Computed values

When Sr2RuAgZn6 (C2/m) is calculated with r2SCAN meta-GGA, the mean distance from the Ag site to its 6 nearest neighbours is 2.480 Å.